Computed values

Crystal	Symmetry	Functional	Energy separation between the two highest valence bands [eV]
FrTlSb	C2/m, #12	r²SCAN+rVV10	0.01
Na₄BiInO₆	C2, #5	r2SCAN	0.00